First-principles data

Formula; Theory; d_min(C–Ti), adsorbate C to surface Ti [Å]; d_min(H–Ti), adsorbate H to surface Ti [Å]; Longest C–C bond in the adsorbed species [Å]
cyclic surface species cyclo[CH₂CHCHCHCHCH] on the mixed nitrogen/titanium-terminated TiN(100) face; rev-vdW-DF2; 2.36; 2.14; 1.51